Calculated properties

crystal  symmetry  system  functional  remark  oxygen vacancy migration energy for three-dimensional diffusion [eV]
tetragonal cerium copper oxide Ce9Cu2O20  I41/a  ion: O, by: vacancy, directions: 3  r2SCAN+U (on a learned potential's structures, which DFT didn't relax again where its forces were small, with any size correction from that potential's own relaxations)  here with no correction for the supercell's size  0.58
Sr2TiGeO6  Fm-3m  ion: O, by: vacancy, directions: 3  r2SCAN (on a learned potential's structures, which DFT didn't relax again where its forces were small, with any size correction from that potential's own relaxations)  -  0.68
rhombohedral copper niobium oxide CuNbO3  R3c  ion: O, by: vacancy, directions: 3  r2SCAN+U (on a learned potential's structures, which DFT didn't relax again where its forces were small, with any size correction from that potential's own relaxations)  -  0.62
Ba2In2O5  Pbam  ion: O, by: vacancy, directions: 3  r2SCAN (on a learned potential's structures, which DFT didn't relax again where its forces were small, with any size correction from that potential's own relaxations)  -  1.20
orthorhombic strontium zinc oxide SrZnO2  Pnma  ion: O, by: vacancy, directions: 3  r2SCAN (on a learned potential's structures, which DFT didn't relax again where its forces were small, with any size correction from that potential's own relaxations)  -  1.35